Calculated properties

At the r2SCAN with a full core hole level, the O atom (of those within 4 Å) whose 1s level changes most at an O vacancy (charge 0) in amorphous In-Zn oxide (In:Zn = 5:1) (remark: such values missed their lab check; a learned potential made the glass; most sites may ionize in a larger cell; some sites aren't minima in HSE06; some sites include a lasting rearrangement of the glass) shows a normalized first moment of the O K-edge XAS (528 to 548 eV, 1 eV broadening, aligned to the measured ZnO peak), averaged across the 3 sites with bonds to 2 In and 2 Zn of 538.50 eV, a mean O K-edge centroid energy for O bonded to 3 In (4 sites, 528–548 eV window, 1 eV broadening, calibrated against the experimental ZnO peak) of 538.36 eV, a normalized first moment of the O K-edge XAS (528 to 548 eV, 1 eV broadening, aligned to the measured ZnO peak), averaged across the 8 sites with bonds to 3 In and 1 Zn of 538.23 eV, a mean O K-edge centroid energy for O bonded to 4 In (4 sites, 528–548 eV window, 1 eV broadening, calibrated against the experimental ZnO peak) of 538.08 eV, a chemical shift of the O K-edge NEXAFS onset from the same atom's defect-free value, mean across 21 sites of -0.24 eV and an edge-onset shift ΔE in the O K-edge absorption spectrum versus the same atom in the defect-free host, lowest of 21 sites of -0.53 eV.
At the LAK with a full core hole on r2SCAN geometries level, the O atom (of those within 4 Å) whose 1s level changes most at an O vacancy (charge +2) in amorphous In₂O₃ (remark: such values missed their lab check; a learned potential made the glass; some sites aren't minima in HSE06; some sites include a lasting rearrangement of the glass) shows a centroid of the O K-edge X-ray absorption spectrum between 528 and 548 eV, broadened by 1 eV, aligned to the experimental peak of ZnO and averaged over 29 sites of 538.12 eV, an O K-edge absorption centroid (528–548 eV, 1 eV broadening, calibrated to the measured ZnO peak, minimum over 29 sites) of 537.75 eV, a centroid energy Ec of the O K-edge X-ray absorption spectrum (integration window 528–548 eV, 1 eV broadening, measured ZnO peak as energy calibrant, largest value for 29 sites) of 538.66 eV, a 1σ spread of the O K-edge absorption centroid over 29 sites of 0.23 eV, a mean O K-edge centroid energy for O bonded to 3 In (17 sites, 528–548 eV window, 1 eV broadening, calibrated against the experimental ZnO peak) of 538.17 eV and a mean O K-edge centroid energy for O bonded to 4 In (11 sites, 528–548 eV window, 1 eV broadening, calibrated against the experimental ZnO peak) of 538.06 eV.
According to r2SCAN with half a core hole, a random O atom in amorphous multicomponent oxide with In, Ga and Zn cations in a mole ratio of 3:1:2 (pristine structure) (remark: such values missed their lab check; a learned potential made the glass) has a normalized first moment of the O K-edge XAS (528 to 548 eV, 1 eV broadening, aligned to the measured ZnO peak), averaged across the 5 sites with bonds to 2 In and 1 Zn of 538.59 eV, a normalized first moment of the O K-edge XAS (528 to 548 eV, 1 eV broadening, aligned to the measured ZnO peak), averaged across the 4 sites with bonds to 2 In and 2 Zn of 538.44 eV, a mean O K-edge centroid energy for O bonded to 3 In (5 sites, 528–548 eV window, 1 eV broadening, calibrated against the experimental ZnO peak) of 538.49 eV, a normalized first moment of the O K-edge XAS (528 to 548 eV, 1 eV broadening, aligned to the measured ZnO peak), averaged across the 3 sites with bonds to 3 In and 1 Ga of 538.66 eV, a normalized first moment of the O K-edge XAS (528 to 548 eV, 1 eV broadening, aligned to the measured ZnO peak), averaged across the 11 sites with bonds to 3 In and 1 Zn of 538.45 eV and a centre of gravity of the oxygen K-edge absorption spectrum over 528–548 eV, with 1 eV broadening and calibration to the measured peak of ZnO, averaged across the 7 sites with 1 In, 1 Ga and 1 Zn as bonded neighbours of 538.69 eV.
According to r2SCAN with a full core hole, the O atom (of those within 4 Å) whose 1s level changes most at an O vacancy (charge 0) in amorphous InGaZnO₄ cooled from the melt at 3 K/ps (remark: such values missed their lab check; a learned potential made the glass; some sites may ionize in a larger cell; some sites include a lasting rearrangement of the glass) has a normalized first moment of the O K-edge XAS (528 to 548 eV, 1 eV broadening, aligned to the measured ZnO peak), averaged across the 5 sites with bonds to 1 In and 2 Ga of 538.82 eV, a centre of gravity of the oxygen K-edge absorption spectrum over 528–548 eV, with 1 eV broadening and calibration to the measured peak of ZnO, averaged across the 6 sites with 1 In, 1 Ga and 1 Zn as bonded neighbours of 538.62 eV, a chemical shift of the O K-edge NEXAFS onset from the same atom's defect-free value, mean across 31 sites of -0.36 eV, an edge-onset shift ΔE in the O K-edge absorption spectrum versus the same atom in the defect-free host, lowest of 31 sites of -1.20 eV, a highest value over 31 sites of the oxygen K-edge X-ray absorption onset shift, referenced to the same atom without the defect of 0.23 eV and a site-to-site variation in the shift of the oxygen K-edge onset (1σ, 31 sites) of 0.30 eV.